Calculated properties

BaZrTe3 [Pnma, #62] by HSE06 (remark: k-mesh untested) => lattice contribution to the a-axis thermal conductivity at room temperature (HSE06 + BTE) 0.84 W/m·K, phononic thermal conductivity κ_ph parallel to the crystallographic b axis at room temperature from the BTE at the HSE06 level 1.99 W/m·K, component of the lattice thermal conductivity tensor along c at room temperature (DFT-HSE06, BTE) 0.68 W/m·K, isotropic average of κ_l at room temperature in the absence of isotopic disorder (HSE06 Boltzmann transport calculation) 1.18 W/m·K, lattice thermal conductivity along the most conductive direction at room temperature from the Boltzmann transport equation with HSE06 1.99 W/m·K
Ti4TaIr [C2/m, #12] by r²SCAN => E_f -0.4 eV atom⁻¹